Computed values

formula; symmetry; case; method; remark; result
wurtzite AlN; -; (Vac_Al–C_N) defect complex, total magnetic moment 0 μB for q = -2 and 1 μB for q = -3, metastable configuration at q = -2; r²SCAN; "the pair isn't bound at some charges; such values missed their lab check"; "luminescence band width at 0 K for capture of an electron by the defect with charge -2 0.46 eV; full width at half maximum of the emission band at 0 K for hole capture at charge -3 0.44 eV"
hydrogenated a-SiCN containing 21 atom % H (Si46N32C26H28 supercell); -; reaction Si-H + H2 → Si-H + H2 of one molecule with one Si-H bond, for a single 1.46 Å bond picked because its product lies low, with 1 H, 2 N and 1 C on the attacked Si and 1 Si on the leaving H; r²SCAN on r²SCAN+rVV10 geometries; "the same calculation in r2SCAN+rVV10 missed its lab check on reaction energies; the glass is a bond-switching model; this glass's gap and easiest reactions may be those of defects; an exchange, so it measures only a rearrangement of the glass"; E_products − E_reactants (free molecule and empty glass as reactants, byproduct removed to the gas phase) 0.00 eV
the reaction SiCl4* → SiCl3* + Cl* on Si-terminated tetragonal WSi2(112) precovered with 6.4 Br per nm²; -; 1.24 nm² cell; optB88-vdW//rev-vdW-DF2; "the same calculation in rev-vdW-DF2 missed its lab check on clean surfaces' barriers; the surface itself rearranges; the layer rearranges into a lower form than its reference; the layer has a lower arrangement that the search missed; counts from the reactant's rearranged layer; the top may be too high, as its layer is in a higher form than the reactant's"; activation energy (Ea) relative to the adsorbed reactant state 1.82 eV
adsorbed CH2CN on Al/Ru-terminated RuAl(110); -; -; rev-vdW-DF2; -; "q_ads (Bader) -1.23 e; ΔWF on adsorption, 1.01 nm² per adsorbate -0.20 eV; ω_max of the adsorbate (harmonic) 3107 cm^-1"
monoclinic HfO2; P21/c, no. 14; (Lu_Hf–F_O) defect complex, O sublattice position coordinated by 3 Hf atoms, mean separation 2.08 Å, total spin magnetization 0 μB (charge state 0), 1 μB (charge state -1); HSE06; "depends on the cell's size; such values missed their lab check"; "lattice relaxation energy in charge state 0, starting from the relaxed structure of charge state -1 1.03 eV; Huang–Rhys factor on the q = 0 potential energy surface, starting from the q = -1 structure 26; effective harmonic phonon energy of the q = 0 potential energy curve in the 0/-1 configuration coordinate diagram 34 meV; effective harmonic phonon energy of the q = -1 potential energy curve in the 0/-1 configuration coordinate diagram 30 meV"
Al7BN8; Cm, no. 8; point defect Ag_B, chemically ordered alloy; DD-RSH-CAM; less sure for a partly filled d or f shell; "transition level ε(0/1+) measured from the VBM 1.20 eV; donor ionization energy (0/1+) 4.69 eV; acceptor ionization energy (1-/0) 1.66 eV; transition level ε(1-/0) measured down from the CBM 4.24 eV; transition level ε(2-/1-) measured from the VBM 2.38 eV; transition level ε(2-/1-) measured down from the CBM 3.51 eV"
Sr:ZrO2, monoclinic P21/c, with Sr on 3.12% of cation sites, compensating V_O on 1.56% and uncompensated V_O on 3.12% of O sites; -; relaxed lattice parameters and positions (zero stress), one Zr31SrO61 SQS, no configurational averaging; r²SCAN+rVV10; -; "crystal density 5.763 g/cm³; effective frequency of the polar lattice vibrations 346 cm^-1"
amorphous InGaO_x (In/Ga = 3/1); -; O atom (bonded to 2 In and 1 Ga at 1.82 to 2.23 Å), sample 8, generated by quenching, no defect introduced; r²SCAN with semicore states; "such values missed their lab check; a learned potential made the glass"; C_Q(¹⁷O) 5.31 MHz
m-HfO2(001) on a-SiO2; -; "O vacancy (charge +2; 0.6 Å into the amorphous SiO2 from the interface; nearest its centre are Hf at 2.1 Å, O at 2.2 Å and O at 2.4 Å) in a stack"; PBEsol on HSE06 geometries; "atoms' shifts narrowly missed their lab check; one small model of the interface"; "initial-state Si 2p BE with the defect minus that without it, for one atom 3.8 Å from the defect center 0.56 eV; defect-induced initial-state O 1s binding-energy shift for one atom 3.9 Å from the defect center (lower-valued of 2 site types at that distance) 0.46 eV; defect-induced chemical shift of the oxygen 1s binding energy (initial state, one atom, higher-valued of 2 environments at 3.9 Å from the defect centre) 0.81 eV; initial-state Si 2p BE with the defect minus that without it, for one atom 3.9 Å from the defect center 0.98 eV; initial-state O 1s BE with the defect minus that without it, for one atom 4.0 Å from the defect center 0.78 eV"
amorphous Ga-Zn oxide (Ga:Zn = 1:1); -; O atom (bonded to 2 Ga and 2 Zn at 1.88 to 2.12 Å), defect-free, quenched sample 4; r²SCAN with semicore states; "such values missed their lab check; a learned potential made the glass"; C_Q(¹⁷O) 3.60 MHz
bare Co(0001); -; "Cl atom (in Cl2Mo; bonded to Mo, and to Co of the surface; one of 2 alike) of the adsorbed product of the step MoCl3* → MoCl2* + Cl* (earlier: MoCl5 dissociates at its bond to Cl, then the fragment gives Cl to the face), coverage 1.19 per nm²"; r²SCAN ΔSCF on r²SCAN+rVV10 geometries; "its lab check passed, but had no case like this; the product may have lower forms"; BE(Cl 2p3/2) relative to the Fermi edge with single-line experimental calibration 198.59 eV
a-InGaZnO (In:Ga:Zn = 1:3:2); -; "O atom (neighbours Ga at 1.85 Å (which has 4 O), Zn at 2.07 Å (5 O), In at 2.09 Å (5 O); 2.43 Å from the defect) at an O vacancy (charge +2; the missing O was bonded to 1 In and 2 Ga; nearest metals Ga at 2.4 Å, In at 2.5 Å, Ga at 2.5 Å, Zn at 2.9 Å and Zn at 3.3 Å)"; r²SCAN; "such values missed their lab check; a learned potential made the glass"; "C_Q(¹⁷O) 4.31 MHz; η (EFG) 0.67"
a parallel bilayer of MoSi2N4 in AbBcBbA BcCaCcB stacking; -; under a vertical pressure of 2 GPa, sites lettered from the bottom, anions in capitals; rev-vdW-DF2 with spin-orbit coupling; not checked against measurements; "E_VBM(Γ) − E_vac (top side) -5.319 eV; projected weight of the highest-energy valence band state on layer 1 from the bottom 94 %; projected weight of the highest-energy valence band state on layer 2 from the bottom 6 %; energy of the conduction band bottom at K with the top-side vacuum level set to zero -3.818 eV; fraction of the CBM state localized on layer 1 from the bottom 0.00 %; fraction of the CBM state localized on layer 2 from the bottom 100 %"
α-cristobalite SiO2(101) with a single-silanol density of 4.9 nm⁻²; -; "band of the Hf-O stretch of OH bonded to Hf (mixed with the motion of the slab's own bonds; the highest in wavenumber of 3 such; one mode per cell) at the reacting site before the step Hf-O-H* + InMe3 → Hf-O-InMe2* + CH4 (earlier: HfCl4 binds at O-H and loses Cl as HCl, then H2O replaces the grafted group's Cl with OH, releasing HCl (three times)), 1.6 nm² per periodic cell"; r²SCAN+rVV10; -; "mean bond length ⟨r⟩ of the stretching bonds 1.916 angstrom; bond-projected interatomic force constant in Cartesian coordinates 25.1 eV/Å²"
CdTe (F-43m) with N on 1.56% of the Te sites (2.3×10²⁰ cm⁻³); -; periodic array of neutral dopants, at the undoped r2SCAN+rVV10 lattice; r²SCAN; the same calculation in HSE06 missed its lab check; Δm*_opt/m*_opt due to SOC (undoped host, rigid bands, same p) 2 %
clean Si(001)-2×1; -; reaction SiH3Cl(g) → SiH2Cl* + H* (dissociative adsorption) at facing atoms of two dimer rows (bare Si and bare Si), 2.36 nm² cell; rev-vdW-DF2//r²SCAN+rVV10; r2SCAN+rVV10 missed its lab check on barriers; "activation energy from the adsorbed state 0.14 eV; overall kinetic barrier (largest E_later − E_earlier over all pairs of states) 0.14 eV"
surface obtained by adsorbing 5.5 HF per nm² on the bare (001) face of anatase TiO2; -; removal of one surface atom as H2O(g), 1.28 nm² slab cell; RPBE//r²SCAN+rVV10; "not checked against measurements; a rebuilt layer, which a real surface needn't reach; an upper bound; the starting surface has a lower form"; lowest removal energy found among the sites, with any ligands supplied by the surface 0.42 eV
Bi_W in a-WSi2; -; mean value over the sites sampled; RPBE on r²SCAN geometries; "not checked against measurements; a learned potential made the glass"; substitution energy relative to bulk Bi and bulk W 3.64 eV
Al3Pd2; P-3m1, no. 164; rearranged defect that replaces one Al with C; r²SCAN; not checked against measurements; formation energy relative to that of off-center C on Al's site, at the 1a Al site -0.83 eV
amorphous form of InGaZnO4; -; "In atom (with a share of the trapped electrons; neighbours O at 2.13, 2.26, 2.32, 2.33 and 2.60 Å; nearest metal In at 2.93 Å; 2.01 Å from the defect) at an O vacancy with one H 4.2 Å away (charge -1; as H on metal; the missing O was bonded to 2 In, 1 Ga and 1 Zn; the metals nearest to the vacant site are In at 1.6 Å, In at 2.0 Å, Zn at 2.2 Å, Ga at 3.3 Å and Ga at 3.4 Å)"; LAK on r²SCAN geometries; "such values missed their lab check, which had only other elements; a learned potential made the glass; metals trap two of the electrons, and in HSE06 such forms are almost never as stable as charge +1"; "¹¹⁵In quadrupolar coupling constant C_Q -286 MHz; η (EFG) 0.78"
wurtzite GaN; -; (Sc_Ga–Mn_Ga) defect complex, charge +1, spin 3/2, about Cs symmetry, nucleus: Mn with 4 N at 1.85 to 1.96 Å, part of the defect and with the most spin; DD-PBE0 on HSE06 geometries; -; site spin magnetisation (Voronoi-cell integration) 2.954 electrons
amorphous InGaO_x (In/Ga = 2/1); -; "Ga atom (bonded to 5 O; 3.74 Å from the defect) at interstitial H (charge +1; as a hydroxyl; nearest metals In at 2.5 Å, In at 2.5 Å, In at 2.8 Å, In at 3.0 Å and In at 3.1 Å)"; HSE06 on r²SCAN geometries; "such values missed their lab check; a learned potential made the glass"; nuclear quadrupole coupling constant C_Q of ⁷¹Ga 8.1 MHz
ferroelectric Pca2_1 Hf0.5Zr0.5O2(001) film sandwiched between O-terminated IrO2(100) electrodes under short-circuit conditions; -; 8 cation planes thick, ordered alloy, rutile IrO2 strained to fit the film, abrupt single-domain model, polarization counted from cubic fluorite, with 1/2 O removed for each outermost cation at its top interface; PBEsol with a finer k-mesh on r²SCAN+rVV10 geometries; "not checked against measurements; an electrode reconstructed"; Eup − E_down per unit area 0.15 J m-2
β-Si3N4(0001) with surface densities of 6.0 nm⁻² for NH2 and 6.0 nm⁻² for NH; -; gain peak (mostly the antisymmetric C-H stretch of CH2 bonded to C and Si) in the infrared difference spectrum (after less before, reacting groups only, field normal to the surface, 20 cm-1 line width) of the step N-H* + Si(nPr)(OMe)3 → N-Si(nPr)(OMe)2* + MeOH, 1.5 nm² per periodic cell; r²SCAN+rVV10; "not checked against measurements; the product may have lower forms"; per-cell gain in infrared absorption intensity, given as that of one equally tall line 12 km/mol
bare (111)-oriented iridium surface; -; "C atom (in a molecule with no bond to the surface; bonded to 3 H and C; one of 4 alike) of intact adsorbed SiH3(NiPr2), at a coverage of 0.98/nm²"; PBEsol ΔSCF on r²SCAN+rVV10 geometries; "its lab check passed, but had no case like this; at best metastable, as a reacted form is lower"; BE(C 1s) relative to the Fermi edge with single-line experimental calibration 283.48 eV
rutile GeO2 (P42/mnm) with Sb on 2.08% of the Ge sites (7.5×10²⁰ cm⁻³); -; periodic array of neutral dopants, at the undoped r2SCAN lattice; r²SCAN; the same calculation in HSE06 missed its lab check; spin–orbit coupling (SOC) correction to the optical mass for rigid-band filling of the pure host to the same electron density 0.0 %
thermal MoCl4–SiH3Cl ALD cycle for MoSi2 on the Mo/Si-terminated (110) face of tetragonal MoSi2; -; doses: 10 Pa for 2 s then 100 Pa for 10 s, with 5 s purges; a mean-field microkinetic model on r²SCAN+rVV10//rev-vdW-DF2 (worse than guessing on published processes); "this model missed its lab check; some by-products' volatility is assumed; self-limited growth; the amount may depend on the film's assumed reach; the outcome rests on a by-product's vapour pressure, which is very unsure"; "net Mo gain per ALD cycle at a substrate temperature of 400 °C 18 atoms/nm²; net Si gain per ALD cycle at a substrate temperature of 400 °C 37 atoms/nm²"
amorphous InGaO_x (In/Ga = 1/5); -; "Ga atom (bonded to 4 O; 3.79 Å from the defect) at an O vacancy holding one H (charge -1; as H on metal; the missing O was bonded to 1 In and 2 Ga; nearest metals Ga at 1.6 Å, In at 1.7 Å, Ga at 2.2 Å, Ga at 3.3 Å and In at 3.4 Å)"; r²SCAN; "such values missed their lab check; a learned potential made the glass; metals trap two of the electrons, and in HSE06 such forms are almost never as stable as charge +1; includes a lasting rearrangement of the glass"; "nuclear quadrupole coupling constant C_Q of ⁷¹Ga -14.8 MHz; η (EFG) 0.28"
interstitial hydrogen close to the interface between HfO2 and GaAs(110); -; 5.4 Å into the amorphous HfO2 from interface 1, the upper (110) face of GaAs against HfO2, bonded to 1 O at charge +1, bonded to 2 Hf at charge -1; TASK; "one site in one model; the same calculation in HSE06 missed its lab check"; defect transition level (+1/-1) above EV of GaAs 0.10 eV
amorphous InZnO_x (In/Zn = 1/1); -; "Zn atom (with a share of the trapped electrons; neighbours O at 1.87, 1.94 and 2.05 Å; nearest metal In at 2.71 Å; 2.23 Å from the defect) at an O vacancy (charge 0; the missing O was bonded to 1 In and 3 Zn; nearest metals In at 1.5 Å, Zn at 1.9 Å, Zn at 2.2 Å, Zn at 2.9 Å and Zn at 3.3 Å)"; LAK ΔSCF on r²SCAN geometries; "not checked against measurements; a learned potential made the glass"; EB(Zn 2p) − ⟨EB(Zn 2p, defect-free film)⟩ -0.10 eV
Ti5Si3; P63/mcm; S trapped at a vacancy of Si, S next to 9 Ti and 2 Si, including the vacancy's formation, S taken from H2S with release of H2, removed Si referred to the pure element; RPBE on rescaled r²SCAN geometries; not checked against measurements; "solution energy without ZPE correction -0.15 eV; E_sol incl. r2SCAN ZPE -0.23 eV"
gaseous Ga(NHMe)3; -; name: tris(methylamido)gallium; G0W0@ωB97X-D3(BJ)//ωB97X-D3(BJ); not checked against measurements; ionisation energy of occupied level 14, counted from the highest, degenerate levels grouped 27.0 eV